Calculations on TaSi₄C₅ (P3m1) ((0001) in-plane biaxial strain of +1.5%) with rev-vdW-DF2 yield a mean density of states in a window of roughly ±0.2 eV centred on EF of 0.253 states/eV per atom.
Calculations on tantalum nitride (TaN) (P6₃/mmc) with DFT-r2SCAN yield an enthalpy of formation of -1.06 eV/atom. In the lab, TaN (phase not stated) shows a formation enthalpy of -243.3 kJ/mol (298 K).
With GW (G0W0 from PBEsol), we obtain for HfZrO4 (Pmmn) a calculated minimum direct energy gap of 5.980 eV.
Calculations on a two-dimensional structure of ZnPbO₂ with DFT (LDA) (remark: without LO-TO splitting) yield a highest optical phonon frequency at Γ of 537 1/cm.